Task: estimate the r2SCAN with HSE06 band edges result for Ir on Ga's site in zinc-blende GaAs (space group F-43m) (in the growth that favours it most, with chemical potentials relative to the elements of -0.69 eV for Ir and -0.42 eV for Ga) (remark: not checked against measurements).
Answer: formation energy (E_F = E_g/2) 2.61 eV

Q: What does HSE06 give for Se-site As (As_Se) in Zn4SeS3 (space group P-43m, No. 215) (ordered compound, μ_i set to the pure elements) (remark: not checked against measurements)?
A: The formation energy (E_F = E_g/2) is 2.07 eV, the stable charge state q at midgap E_F is -1 e, the defect formation energy of the +1 charge state for E_F at the valence band edge is 2.15 eV, the defect formation energy of the 0 charge state for E_F at the valence band edge is 2.65 eV and the defect formation energy of the -1 charge state for E_F at the valence band edge is 3.58 eV.

Q: What does HSE06 give for an As interstitial (As_i) in hafnium zirconate (space group P2_1, No. 4) (ordered compound, μ_i set to the pure elements) (remark: a lower state may be missing; not checked against measurements)?
A: The formation energy (E_F = E_g/2) is 6.19 eV, the stable charge state q at midgap E_F is 3 e, the defect formation energy of the +3 charge state for E_F at the valence band edge is -2.43 eV, the defect formation energy of the +1 charge state for E_F at the valence band edge is 3.74 eV and the defect formation energy of the -1 charge state for E_F at the valence band edge is 11.01 eV.

Q: What does rev-vdW-DF2 with HSE06 band edges give for a B interstitial (B_i) in InAl7N8 (space group Cm, No. 8) (ordered compound, μ_i set to the pure elements) (remark: a lower state may be missing; an unsure finite-size correction; not checked against measurements)?
A: The formation energy (E_F = E_g/2) is 3.17 eV and the stable charge state q at midgap E_F is 3 e.